First-principles data

With PET-MAD-S 1.6+D3(BJ) (machine-learned potential), we obtain for LiAsBr₄ [#166] a second-order elastic constant C44 of 20.16 GPa.

Calculations on HgCd₂Te₃ [#156] with DFT (PBEsol) (remark: doubtful) yield a second-order elastic constant C44 of 8.86 GPa, a ν (Hill average) of 0.373, an isotropic aggregate V_P of 2.913 km/s, a transverse wave speed c_T in a polycrystalline solid of 1.310 km/s and a θ_D from elastic constants of 135.3 K.

With PET-MAD-S 1.6+D3(BJ) (machine-learned potential), we obtain for ordered In₀.₂₅Ga₀.₇₅Se₀.₇₅S₀.₂₅ [#156] a second-order elastic constant C44 of 9.91 GPa.

With MACE-MPA-0 (machine-learned potential), we obtain for InGa3Al2N6 [P3m1] a second-order elastic constant C44 of 74.25 GPa, a ν (Hill average) of 0.264, a H_V (empirical estimate) of 13.71 GPa, an isotropic aggregate V_P of 7.289 km/s, a transverse wave speed c_T in a polycrystalline solid of 4.125 km/s and a θ_D from elastic constants of 596.8 K.